First-principles data

Formula; Symmetry; Method; Lowest optical phonon at the zone centre (negative if imaginary) [cm⁻¹]
MgFeF4; Cmmm; PBEsol; -75.87
SnGe2SeTe2; P3m1; LDA; 62.07
CdHg2STe2; P3m1; PBE; 19.80
NbSiC2; P3m1; PBE; 84.14
LiAg2Br3; Cmmm; PET-OMat-S (machine-learned potential); -36.83
RbKGeF6; P3m1; PET-MAD-S 1.6 (machine-learned potential); 71.22
Y2Sc2Si3; P-6m2; PET-OMat-S (machine-learned potential); 56.34
Zr3TiN2; Amm2; PBE; 56.43
BiNbS2Se2; Pm; PET-OMat-S+D3(BJ) (machine-learned potential); -54.96
HfMoN2O2; C2/m; PET-OMAD-S (machine-learned potential); -117.0
Ca2Y2CAs2; P-6m2; PBEsol; 76.91
ordered Hf1.5Ti0.5N; Amm2; PET-OMat-S (machine-learned potential); 56.06
CoPdGe2; Pmn2_1; PET-OMat-S (machine-learned potential); 86.60
CoCu2; I4/mmm; SevenNet-l3i5 (machine-learned potential); 151.6
Cu2ZrWO6; R-3; PET-OMAD-S (machine-learned potential); 76.26
ZrPtS2Se2; Pm; PBE+D3(BJ); 93.20
LiNiO6I; P312; PET-MAD-S 1.6 (machine-learned potential); 195.1
Cs3BrI2; Cmmm; MACE-MPA-0 (machine-learned potential); 23.94
Co2Ag; I4/mmm; PBEsol; 124.7
ordered Zr0.8Ti0.2C; C2/m; PET-MAD-S 1.6 (machine-learned potential); 161.8
Si3Ge2Sn; P3m1; PET-OMAD-S (machine-learned potential); 46.04
CdHgSSe; P3m1; PET-MAD-S 1.6 (machine-learned potential); 31.01
GaBP2; R3m; PET-OMat-S (machine-learned potential); 125.2
Ti2SiGe; C2/m; LDA; 79.56
PtCu6; C2/m; MEAM (force field); 84.68
FeCo3B2; Fmm2; PET-OMat-S (machine-learned potential); 151.2
CoPt3Ni2; P4/mmm; EAM (force field); 63.78
Cd2Sn3O8; C2/m; MACE-MPA-0 (machine-learned potential); 87.98
ordered In0.5Ga0.5Sb; Cm; PET-OMat-S (machine-learned potential); 34.50
AlNbO4; Pbcn; PBEsol; 94.74
ordered Hg0.5Zn0.5Se; P3m1; PET-OMat-S (machine-learned potential); 33.06
ordered Ta0.5Nb0.5Ru; P4/mmm; PBEsol; 110.0